Simulation summary

Compound; Symmetry; System; Theory; Remark; Result
hexagonal PdYP; P6₃/mmc, #194; in the LaPdP lattice; HSE06; -; calculated band gap 0.00 eV
hexagonal TiGe; P6̄m2, #187; -; HSE06; without LO-TO splitting; highest zone-center phonon 351 cm-1